Crystal & Symmetry & Case & Theory & Remark & Result \\
\hline
Li4Al3Ge3O12Br & P-43n & (110) surface, ending in half a plane of AlGe over 2 O, from the bulk band edges & HSE & - & EA 2.49 eV \\
Sr(ClO4)2·4H2O & P-1, triclinic & - & r2SCAN+rVV10 & - & average volume per atom 10.4 Å³ per atom \\
Sr4Nb2O9 & P63/m & interstitial H & r2SCAN with HSE06 band edges & - & zero-phonon line energy E_ZPL for capture of a hole by the defect with charge -1 3.28 eV; reorganisation energy λ for hole capture by a centre of charge -1 2.23 eV; photoluminescence peak energy for radiative recombination of a valence-band hole with the defect in charge state -1 1.04 eV; luminescence band width at room temperature for capture of a hole by the defect with charge -1 0.83 eV \\
AgCuS & Pnma & (110) surface, ending in Ag over Cu2S2 & r²SCAN & - & theoretical electronic band gap of the surface 0.65 eV \\
C3H10N2TeZn(100) & Pbcm, orthorhombic & top layer H, then CH2, from the bulk band edges & HSE & - & EA 0.10 eV \\
Ca2Bi2O5 & P2_1/c, monoclinic & Bi vacancy (VBi) & r2SCAN with HSE06 band edges & By its imaginary polar vibration the perfect crystal would distort at 0 K, and these numbers are for the undistorted form & zero-phonon line energy E_ZPL for capture of an electron by the defect with charge -2 1.83 eV; lattice reorganization energy λ (e⁻ capture, initial q = -2) 0.90 eV; average phonon energy for electron capture in charge state -2 41 meV; HR factor S, lower limit (e⁻ capture, charge state -2) 21.6; classical energy barrier to non-radiative electron capture by the defect in charge state -2 0.24 eV; vertical emission energy for radiative electron capture by the -2 state 0.93 eV \\
aluminum vanadate (AlVO4) & P-1, triclinic & Er atom occupying a vanadium lattice site (Er_{V}), site 2i at 0.2 0.1 0.84, in the growth that favours it most & r2SCAN with HSE06 band edges & - & defect formation energy ΔH_D,q (q = +4, E_F = E_V) 2.51 eV; defect formation energy ΔH_D,q (q = +3, E_F = E_V) 1.94 eV; defect formation energy ΔH_D,q (q = +1, E_F = E_V) 3.59 eV; defect formation energy ΔH_D,q (q = -1, E_F = E_V) 8.12 eV; defect formation energy ΔH_D,q (q = -2, E_F = E_V) 10.83 eV \\
tetragonal strontium titanate & I4/mcm, tetragonal & O vacancy (VO), site 4a at 0 0 0.25 & HSE & further charges may be stable; By its imaginary polar vibration the perfect crystal would distort at 0 K, and these numbers are for the undistorted form & ε(2+/+) − E_v 3.39 eV; E_c − ε(2+/+) 0.00 eV; ε(+/0) − E_v 3.39 eV; E_c − ε(+/0) 0.00 eV \\
scandium(III) sulfide (Sc2S3) & R-3, rhombohedral & (11-26) surface plane, top layer 2 S, then ScS, from the bulk band edges & HSE & - & EA 3.77 eV \\
YCuSe2 & P2/m, monoclinic & Zr atom occupying an Y lattice site (ZrY), site 1f at 0 0.5 0.5 & r2SCAN with HSE06 band edges & - & ε(+/0) − E_v 1.45 eV; E_c − ε(+/0) 0.15 eV \\
lanthanum oxyselenide (La2O2Se) & P-3m1, trigonal & Se vacancy (VSe), in the growth that favours it most & r2SCAN with HSE06 band edges & - & formation energy with the Fermi level at midgap -0.87 eV \\
lithium aluminum hexahydride (Li3AlH6) & R-3, rhombohedral & (01-12) surface plane, top layer LiH2, then Li & r²SCAN & - & H surface-atom displacement along the outward normal, referenced to the slab center -0.04 Å; Li surface-atom displacement along the outward normal, referenced to the slab center -0.35 Å \\